Task: estimate the Boltzmann equation in PBEsol result for cuprite (Cu2O) (temperature: 300, grain: 50).
Answer: mean κ_L at 300 K (BTE, PBEsol) 2.92 W/m-K, phonon thermal conductivity κ_ph in the direction where it is lowest, from the Boltzmann equation with the PBEsol functional at 300 K 2.92 W/m-K, PBEsol-BTE phonon thermal conductivity anisotropy factor (maximum/minimum) at T = 300 K 1.00, average fractional linewidth Γ/ω at T = 300 K from the phonon BTE with PBEsol force constants 5.93 %, relative contribution of phonon coherences to the lattice thermal conductivity at 300 K (BTE, PBEsol) 8.47 % and directionally averaged κ_L at 300 K for 50 nm grains from the PBEsol phonon BTE 2.61 W/m-K
In experiments on Cu2O (Pn-3m), the thermal conductivity is 5.58 W/(m K) (cuprite, 299 K).